* CHCC(CH)CHC adsorbed on Ru(10-15): rev-vdW-DF2 net QTAIM charge on the adsorbate -1.53 e, work function change upon adsorption at one adsorbate per 1.35 nm² -0.26 eV, highest unscaled harmonic adsorbate frequency ω_max 3012 cm-1
* Ta(NMe2)5 adsorbed on TiN(111), with a full layer of O in the places of the next N, and H on one O in three, not dissociated, surface concentration 0.62E14 cm-2: r2SCAN+rVV10 (remark: an idealized termination; at best metastable, as a reacted form is lower in r2SCAN+rVV10) net atoms-in-molecules (Bader) charge on the adsorbate 0.08 e, work function change upon adsorption -0.44 eV
* N2 adsorbed on Mo(110) precovered with 23.2 B per nm², 1.12 nm² cell: rev-vdW-DF2 net QTAIM charge on the adsorbate -2.71 e, adsorption-induced work function change -0.21 eV, highest unscaled harmonic adsorbate frequency ω_max 1007 cm-1
* atomic I adsorbed on Si-terminated tetragonal MoSi2(112) precovered with 12.1 O per nm², 1.24 nm² cell: rev-vdW-DF2 (remark: the surface itself rearranges; the layer has a lower arrangement that the search missed; may include a further rebuilding of the surface) net QTAIM charge on the adsorbate -0.44 e, adsorption-induced work function change 0.12 eV, highest unscaled harmonic adsorbate frequency ω_max 140 cm-1